Simulation summary

rigid-ion Morse (force field) run on Si₂GeO₆ (C222, orthorhombic), +0.8% equibiaxial strain in (001) finished: volume = 15.0 Å³ per atom
PET-OMat-S+D3(BJ) (machine-learned potential) run on Al₅P₄As (Imm2, orthorhombic) finished: volume = 20.7 Å³ per atom
DFT-PBEsol run on Hf₂Ti₃SiCN₃ (Imm2, orthorhombic) finished: volume = 12.6 Å³ per atom
PET-MAD-S 1.6+D3(BJ) (machine-learned potential) run on CdHgS₂ (P4̄m2, tetragonal) finished: volume = 25.4 Å³ per atom